DFT results

compound, symmetry, method, result
NiBeSi, "F-43m, No. 216", DFT-PBEsol, ρ(300 K) for 8 nm × 8 nm wire 21.6 μΩ-cm
LaBr3(ClO2)2, C2/m, "r²SCAN, on the structure from r²SCAN", ε∞ (r2SCAN) 4.10
rubidium tellurite (Rb2TeO3), "P2_1/c, No. 14", DFT-r2SCAN, theoretical band gap Eg 4.30 eV
CsNa2AsS4, I-42m, r²SCAN+rVV10, lowest Γ-point optical vibrational wavenumber 48 cm⁻¹; maximum phonon frequency ω_max at Γ (with NAC) 433 cm⁻¹
Rb2HfSe3, "Cmcm, No. 63", DFT-HSE06, theoretical direct gap Eg^dir 2.29 eV
AgZn2InS4, "I-42m, No. 121", "r²SCAN, of the electrons alone, at long wavelengths", index of refraction (n) 2.450; birefringence 0.026
K3PtH6, "P-3m1, No. 164", DFT-r2SCAN, density ρ 2.53 g/cm3; energy above the convex hull of competing phases 36 meV per atom; E_coh per atom 2.64 eV per atom; DOS at the Fermi level 0.12 per eV per atom
indium sesquiselenide (In2Se3), "Imm2, No. 44", DFT-r2SCAN, net spin moment 0.00 Bohr magnetons per atom
Ba2UO2F6, "P-1, No. 2", DFT-r2SCAN, net spin moment 0.00 Bohr magnetons per atom
PbBiAs, "P-3m1, No. 164", r²SCAN+rVV10, density ρ 9.03 g/cm3; energy above the convex hull of competing phases 14 meV per atom; E_coh per atom 2.96 eV per atom; DOS at the Fermi level 0.174 per eV per atom
NbBe2B2, "I4/mmm, No. 139", "PBEsol, quasi-harmonic to first order", "PBEsol coefficient of linear thermal expansion (CLTE) at 300 K, averaged over the three axes 7.0 10⁻⁶/K; average linear thermal expansion coefficient from 300 to 1000 K calculated with PBEsol 9.4 10⁻⁶/K; mode-averaged Grüneisen parameter at 300 K calculated with the PBEsol functional 1.42"
matlockite-type barium hydride chloride, -, DFT-PBEsol, theoretical band gap Eg 3.02 eV